Simulation summary

the gas-phase reaction Si(NMe2)3(OtBu) → Si(NMe2)2(OtBu) + NMe2; r2SCAN-D4//PBE0-D3(BJ) (remark: not checked against measurements); bond dissociation enthalpy at 298 K: 375.5 kJ mol⁻¹
gas-phase reaction MoO2I2 → MoOI2 + O; ωB97M(2)//PBE0-D3(BJ) (remark: not checked against measurements); bond dissociation enthalpy at 298 K: 605.9 kJ mol⁻¹
gas-phase reaction HfFCl3 → HfFCl2 + Cl; ωB97M(2)//PBE0-D3(BJ) (remark: not checked against measurements); bond dissociation enthalpy at 298 K: 503.9 kJ mol⁻¹
the gas-phase reaction BBr3(NH3) → BBr3 + NH3; PBE0-D3(BJ) (remark: this method missed its lab check); bond dissociation enthalpy at 298 K: 116.0 kJ mol⁻¹; ΔS of reaction at T = 298 K and p = 1 bar: 152 J/(mol K)
the gas-phase reaction GeCl2(NMe2)2 → GeCl2(NMe2) + NMe2; ωB97M(2)//PBE0-D3(BJ) (remark: not checked against measurements); bond dissociation enthalpy at 298 K: 308.5 kJ mol⁻¹
the gas-phase reaction Hf(SH)4 → Hf(SH)3 + SH; CCSD(T)//PBE0-D3(BJ) (remark: not checked against measurements); bond dissociation enthalpy at 298 K: 396.9 kJ mol⁻¹
gas-phase reaction Si(GeH3)Cl3 → SiCl3 + GeH3; r2SCAN-D4//PBE0-D3(BJ); bond dissociation enthalpy at 298 K: 285.8 kJ mol⁻¹
the gas-phase reaction SiF3(NSi2H6) → SiF3 + NSi2H6, NSi2H6: disilylamido; PBE0-D3(BJ) (remark: not checked against measurements); bond dissociation enthalpy at 298 K: 496.8 kJ mol⁻¹; ΔS of reaction at T = 298 K and p = 1 bar: 193 J/(mol K)
gas-phase reaction GeF2Cl2 → GeFCl2 + F; CCSD(T)//PBE0-D3(BJ); bond dissociation enthalpy at 298 K: 513.0 kJ mol⁻¹
gas-phase reaction ScCp2(NHtBu) → ScCp2 + NHtBu; PBE0-D3(BJ) (remark: not checked against measurements); bond dissociation enthalpy at 298 K: 333.5 kJ mol⁻¹; ΔS of reaction at T = 298 K and p = 1 bar: 214 J/(mol K)
gas-phase reaction ZnCl(NHiPr) → ZnCl + NHiPr; r2SCAN-D4//PBE0-D3(BJ) (remark: not checked against measurements); bond dissociation enthalpy at 298 K: 298.4 kJ mol⁻¹
the gas-phase reaction TeH(SiMe3) → TeH + SiMe3; CCSD(T)//PBE0-D3(BJ) (remark: spin-orbit coupling is treated only roughly); bond dissociation enthalpy at 298 K: 285.5 kJ mol⁻¹
the gas-phase reaction YCl3 → YCl2 + Cl; PBE0-D3(BJ) (remark: not checked against measurements); bond dissociation enthalpy at 298 K: 509.0 kJ mol⁻¹; ΔS of reaction at T = 298 K and p = 1 bar: 134 J/(mol K)
gas-phase reaction SnH2(CO) → SnH2 + CO; ωB97M(2)//PBE0-D3(BJ) (remark: not checked against measurements); bond dissociation enthalpy at 298 K: 42.2 kJ mol⁻¹
gas-phase reaction BH3(NHMe2) → BH3 + HNMe2; ωB97M-V//PBE0-D3(BJ) (remark: this method missed its lab check); bond dissociation enthalpy at 298 K: 152.0 kJ mol⁻¹; reaction Gibbs energy, ΔrG, at T = 298 K and p = 1 bar: 106 kJ mol⁻¹; reaction Gibbs energy, ΔrG, at T = 500 K and p = 1 bar: 74 kJ mol⁻¹; reaction Gibbs energy, ΔrG, at T = 700 K and p = 1 bar: 43 kJ mol⁻¹
gas-phase reaction MoFCl4 → MoCl4 + F; ωB97M(2)//PBE0-D3(BJ); bond dissociation enthalpy at 298 K: 326.2 kJ mol⁻¹
gas-phase reaction B(SiH3)Cl2 → BCl2 + SiH3; PBE0-D3(BJ) (remark: not checked against measurements); bond dissociation enthalpy at 298 K: 345.6 kJ mol⁻¹; ΔS of reaction at T = 298 K and p = 1 bar: 145 J/(mol K)
the gas-phase reaction P(iBu)3 → P(iBu)2 + iBu; PBE0-D3(BJ); bond dissociation enthalpy at 298 K: 288.2 kJ mol⁻¹; ΔS of reaction at T = 298 K and p = 1 bar: 220 J/(mol K)
gas-phase reaction ZnEt2(PMe3) → ZnEt2 + PMe3; r2SCAN-D4//PBE0-D3(BJ) (remark: not checked against measurements); bond dissociation enthalpy at 298 K: 36.5 kJ mol⁻¹
gas-phase reaction Co(triaz)3 → Co(triaz)2 + triaz, triaz: 1,3-diisopropyltriazenido; ωB97M(2)//PBE0-D3(BJ) (remark: not checked against measurements; the functionals disagree widely; far from the other functionals; a ground state's spin is unsure); bond dissociation enthalpy at 298 K: 295.8 kJ mol⁻¹
the gas-phase reaction GeCl3(OCH2CF3) → GeCl3 + OCH2CF3; ωB97M(2)//PBE0-D3(BJ) (remark: not checked against measurements); bond dissociation enthalpy at 298 K: 367.2 kJ mol⁻¹
gas-phase reaction WCl2(NH2)4 → WCl(NH2)4 + Cl; CCSD(T)//PBE0-D3(BJ); bond dissociation enthalpy at 298 K: 240.4 kJ mol⁻¹
gas-phase reaction CoH(CO)4 → Co(CO)4 + H; CCSD(T)//PBE0-D3(BJ) (remark: not checked against measurements; a large T1 diagnostic); bond dissociation enthalpy at 298 K: 275.1 kJ mol⁻¹
gas-phase reaction Ge(hmds)2 → Ge(hmds) + hmds, hmds: bis(trimethylsilyl)amido; ωB97M(2)//PBE0-D3(BJ) (remark: not checked against measurements); bond dissociation enthalpy at 298 K: 355.8 kJ mol⁻¹